First-principles data

At the r²SCAN level, InAl4Sb2P3 (Cm) shows a static relative permittivity of 11.3.

At the r²SCAN+D3(BJ) level, ZnSc2SnN4 (I-4) shows an average electronic part of the relative permittivity of 6.185, an orientationally averaged refractive index in the long-wavelength limit of 2.487 and a birefringence (n_e − n_o) of 0.003.

At the r²SCAN+rVV10 level, HfWS2Te2 (P3m1) shows a mean atomic volume of 23.7 Å^3/atom.

At the HSE06 level, Be3ZnSe4 (P-43m) shows a computed energy band gap of 3.56 eV.

At the PBEsol level, FeRh5 (P2/m) shows a mean atomic volume of 13.2 Å^3/atom.

According to r²SCAN, BaO (F-43m) has a length of lattice vector a of 5.923 Å, a mass per unit volume of 4.902 g cm⁻³ and an avg. NN distance r_NN of 2.565 Å. In the lab, BaO (cubic, Fm-3m) shows a density of 5.992 g/cm³ (single crystal, 298 K).

According to LDA, Nb3CuAu2Zn6 (Cmmm) (remark: doubtful: it includes the strain energy of another functional's geometry) has an energy of mixing ΔE_mix (reference states: NbCuZn2 and NbAuZn2, both in space group P4/mmm) of -4.998 meV per atom.

According to HSE06, Ga4PSb3 (P3m1) has a mean atomic volume of 26.7 Å^3/atom.

According to BLYP, RuIrNiAl3 (P3m1) has a computed energy band gap of 0.00 eV.

According to PET-MAD-S 1.6 (machine-learned potential), Mo4ZnInC2 (P-6m2) has a lowest optical phonon frequency at Γ (imaginary shown as negative) of 65.33 cm⁻¹.

According to r²SCAN+rVV10, Zr2SiAsTe2 (P-4m2) (+2.25% biaxial strain in the (001) plane) has a D(E) averaged from about 0.2 eV below to about 0.2 eV above E_F of 0.222 states/eV per atom, an energy difference ΔE with respect to the unstrained lattice of 12.26 meV per atom and an average in-plane stress (σ_xx + σ_yy)/2 (tensile > 0) of 3.665 GPa.

At the PBEsol level, RbHS (Cmcm) ((001) biaxial strain, ε_∥ = +2%, ε_⊥ = 0) shows an energy difference ΔE with respect to the unstrained lattice of 1.730 meV per atom and an average in-plane stress (σ_xx + σ_yy)/2 (tensile > 0) of 0.535 GPa.